Calculated properties

hexagonal barium phosphide Ba5P3 (P63/mcm) / r²SCAN / calculated bandgap energy 0.0 eV
rhombohedral KO3Br (11-20) surface (R3m), film thickness 8.9 Å / HSE06@PBE / calculated bandgap energy 5.7 eV
HfTiN (P3m1), (11-20) surface, 6.2 Å film / HSEsol / calculated bandgap energy 0.0 eV
Ca2RhAgN (P4/mmm) / HSE / calculated bandgap energy 0.0 eV
rhombohedral intermetallic Ru6Pt (11-20) surface (R-3m), film thickness 6.7 Å / optB88-vdW / calculated bandgap energy 0.0 eV
Rb2AuCuTe2, (100) film, about 8 Å thick (on the ordered crystal's own axes), with Tl for the outermost Rb / HSE / calculated bandgap energy 1.0 eV
orthorhombic Cu21SiGe2 (Immm) / HSE / calculated bandgap energy 0.0 eV
monoclinic Zn6S5Te (100) surface (C2), film thickness 5.8 Å / HISS / calculated bandgap energy 3.3 eV
Ta3TiSi4 (Cmc21) / HSE / calculated bandgap energy 0.0 eV
intermetallic ScPtSn, slab model of the (10-10) surface, about 8 Å thick, with palladium in place of the outermost platinum / HSE / calculated bandgap energy 0.0 eV
tetragonal cobalt platinum silicide CoPtSi (P4/nmm) / GGA-PBEsol / calculated bandgap energy 0.0 eV
tetragonal titanium palladium silicide Ti2PdSi2 (100) surface (P4/mbm), film thickness 12.4 Å / MS-B86bl / calculated bandgap energy 0.0 eV
monoclinic yttrium scandium tantalum oxide YScTa2O8 (P2) / CAM-B3LYP / calculated bandgap energy 9.0 eV
orthorhombic aluminum indium oxide AlIn3O4 (Amm2) / HSE / calculated bandgap energy 2.3 eV
orthorhombic intermetallic SrMg2In6 (Immm) / WC / calculated bandgap energy 0.0 eV
monoclinic strontium copper germanide SrCu3Ge2 (100) surface (C2/m), film thickness 14.2 Å / BEEF-vdW / calculated bandgap energy 0.0 eV